Simulation summary

Calculations on TiN (titanium nitride) (Pm-3m, No. 221) with DFT (PBEsol) yield a DOS within ~0.4 eV of E<sub>F</sub> of 0.792 states/eV per atom.
Calculations on a neutral O vacancy (site 3 of 4) in HfMgO<sub>7</sub>Ti<sub>2</sub> (C2, No. 5) (calculated in a cell of 33 atoms) with DD-RSH-CAM yield a calculated highest occupied to lowest unoccupied eigenvalue gap of 3.998 eV.